Calculated properties

Formula, Case, Method, Remark, log₁₀(P_gas/1 bar) at T = 25 °C, log₁₀(P_gas/1 bar) at T = 100 °C, log₁₀(P_gas/1 bar) at T = 400 °C
one fluorine atom introduced into the amorphous W36Si14N50 structure, "average over structural realizations, fractional occupancy 0.5 at the lowest-energy site, at equilibrium in an ideal F2 atmosphere", PBEsol on rescaled r2SCAN geometries, "not checked against measurements; the glass itself settled at a site, which makes this unsure; a most stable site has a host atom moved to another place, and a lower one may have been missed; a cell of the glass isn't fully settled; a learned potential made the glass", -121.6, -95.4, -49.1
one hydrogen atom introduced into the amorphous Ta4N structure, "average over structural realizations, fractional occupancy 0.5 at the lowest-energy site, at equilibrium in an ideal H2 atmosphere", r²SCAN, not checked against measurements; a learned potential made the glass, -11.5, -7.8, -1.2
one nitrogen atom introduced into the amorphous Ru72B28 structure, "average over structural realizations, fractional occupancy 0.5 at the lowest-energy site, at equilibrium in an ideal N2 atmosphere", PBEsol on rescaled r2SCAN geometries, "not checked against measurements; a most stable site has a host atom moved to another place, and a lower one may have been missed; a learned potential made the glass", 9.2, 9.2, 9.2
one fluorine atom introduced into the amorphous Ru80P20 structure, "average over structural realizations, fractional occupancy 0.5 at the lowest-energy site, at equilibrium in an ideal F2 atmosphere", RPBE on rescaled r2SCAN geometries, "not checked against measurements; a most stable site has a host atom moved to another place, and a lower one may have been missed; a learned potential made the glass", -2.0, 0.1, 3.6
one sulfur atom introduced into the amorphous Ta2N structure, "model-averaged, half filling of the ground-state site, ideal triplet S2 gas", PBEsol on rescaled r2SCAN geometries, "not checked against measurements; a most stable site has a host atom moved to another place, and a lower one may have been missed; a learned potential made the glass", -92.8, -72.1, -35.6
one oxygen atom introduced into the amorphous Ti42C17N41 structure, "model-averaged, half filling of the ground-state site, ideal triplet O2 gas", PBEsol on rescaled r2SCAN geometries, "not checked against measurements; a most stable site has a host atom moved to another place, and a lower one may have been missed; a cell of the glass isn't fully settled; a learned potential made the glass", -121.9, -95.5, -48.9
one fluorine atom introduced into the amorphous TaN structure, "average over structural realizations, fractional occupancy 0.5 at the lowest-energy site, at equilibrium in an ideal F2 atmosphere", PBEsol on rescaled r2SCAN geometries, "not checked against measurements; a most stable site has a host atom moved to another place, and a lower one may have been missed; a learned potential made the glass", -119.3, -93.6, -48.2
an extra Cl atom in amorphous W36Si14N50, "mean over cells, most stable site half filled in equilibrium with ideal Cl2 gas", PBEsol on rescaled r2SCAN geometries, "not checked against measurements; a cell of the glass isn't fully settled; a site's energy may be too low, if the glass itself settled; a most stable site has a host atom moved to another place, and a lower one may have been missed; a learned potential made the glass", -30.2, -22.3, -8.4
one oxygen atom introduced into the amorphous Ta36Si14N50 structure, "model-averaged, half filling of the ground-state site, ideal triplet O2 gas", RPBE on rescaled r2SCAN geometries, "not checked against measurements; a most stable site has a host atom moved to another place, and a lower one may have been missed; a cell of the glass isn't fully settled; a learned potential made the glass", -113.4, -88.7, -45.0